Computed values

Compound, Symmetry, Functional, Result, measured
orthorhombic Mn2Co2GaGe, Pmc2_1, r²SCAN, Mn 3d projected DOS at the Fermi level (states/eV per Mn atom) 0.30; Co 3d projected DOS at the Fermi level (states/eV per Co atom) 0.71; Ga 4s projected DOS at the Fermi level (states/eV per Ga atom) 0.030; Ga 4p projected DOS at the Fermi level (states/eV per Ga atom) 0.24; Ge 4s projected DOS at the Fermi level (states/eV per Ge atom) 0.036; Ge 4p projected DOS at the Fermi level (states/eV per Ge atom) 0.22, -
orthorhombic Na2H2P2O7, Fddd, r2SCAN shifted to the HSE06 gap, long-wavelength index of refraction 1.53; high-frequency dielectric constant 2.34; RI at 589 nm 1.54; Δn (long-wavelength limit) 0.027; birefringence Δn at 589 nm 0.028; Abbe number (ν_d) 85, Na2H2P2O7 (monoclinic): refractive index 1.51 (at 589 nm)
monoclinic CuFe2Cl8, C2/m, r2SCAN+U+rVV10, energy separation to the next valence band of the same spin 0.22 eV, -
rhombohedral Th3CmO8, R-3m, r²SCAN, DOS at E_F 0.15 per eV per atom, -